First-principles data

compound	space group	method	remark	electron band mass [m_e]
Ti2Ni2InBi	I-42d	DFT-r2SCAN	doubtful	0.82
Rb2SeCl4I2	I4/m	WC	-	0.43
Zn2SnTeSe3	Cm	DFT-HSE06	doubtful	0.16
Sr2Sn4Te5S	C2/m	AM05	-	0.15